DFT results

When interstitial-type H defect near the interface of a monoclinic ZrO2(001) layer on non-crystalline SiO2 (0.7 Å into the amorphous SiO2 from interface 1, bonded to 1 O at charge +1, bonded to 1 Si at charge -1) is calculated with DFT-r2SCAN (remark: one site in one model; a metastable level in HSE06; the same calculation in HSE06 missed its lab check), the Fermi level above the monoclinic ZrO2 VBM at which charge states 0 and -1 have equal formation energy is 1.56 eV.